DFT results

When the etch step (*O)SiF3 + HF(g) → *OH + SiF4(g) (HF breaking the last Si-O back bond; once the site has reacted with 3 HF) on α-quartz SiO$_2$(0001), fully dehydroxylated, Si–O–Si bridged (in-plane cell area of 1.44 nm²) is calculated with r2SCAN+rVV10, the ZPE correction to E$_a$ (adsorbed state → TS) is -0.08 eV, the ΔZPE (separated reactants → TS) is 0.00 eV, the ZPE correction to the reactant adsorption energy is 0.08 eV and the change in zero-point energy from isolated reactants to isolated products is 0.07 eV.
We ran r2SCAN+rVV10 on the etch step (*Ge)GeF3 + HCl(g) → *GeH + GeClF3(g) (HCl breaking the last Ge-Ge back bond; once the site has reacted with 2 HF) on Ge(111), with one H on each top Ge atom (1.25 nm² cell) and found that its ZPE correction to E$_a$ (adsorbed state → TS) is -0.09 eV, its ΔZPE (separated reactants → TS) is -0.04 eV and its ZPE correction to the reactant adsorption energy is 0.04 eV.